First-principles data

When rock-salt MgO with 4 Be for Mg in 16 formula units (one quasi-random cell, (111) film at +1% biaxial strain, space group P1, pseudocubic axes a ≤ b ≤ c) is calculated with DFT-LDA (remark: the same calculation in PBEsol on the r2SCAN+rVV10 structure missed its lab check; for one orientation of the dopants), the ε∞,aa is 3.15, the electronic dielectric constant ε∞ along b is 3.15 and the ε∞ (E ∥ c) is 3.14.
We ran PBEsol on r2SCAN+rVV10 geometries on rutile TiO2 ((001) film clamped to the lattice of SnO2, space group I-4, the ideal rutile cell's axes a ≤ b) (remark: this method missed its lab check) and found that its ε∞,aa is 6.42, its electronic dielectric constant ε∞ along b is 6.42 and its ε∞ (E ∥ c) is 8.38.
When TiO2 in the rutile structure ((110) film clamped to the lattice of WO2, space group Imma, the ideal rutile cell's axes a ≤ b) is calculated with GGA-PBEsol (remark: the same calculation in PBEsol on the r2SCAN+rVV10 structure missed its lab check), the ε∞,aa is 6.25, the electronic dielectric constant ε∞ along b is 6.25 and the ε∞ (E ∥ c) is 8.06.
When SrTiO3 (perovskite, 4 f.u. cell, 1 Mg in place of Sr) (stress-free, space group Pm, pseudocubic axes a ≤ b ≤ c) is calculated with GGA-PBEsol (remark: the same calculation in PBEsol on the r2SCAN+rVV10 structure missed its lab check), the ε∞,aa is 5.84, the electronic dielectric constant ε∞ along b is 5.73 and the ε∞ (E ∥ c) is 5.09.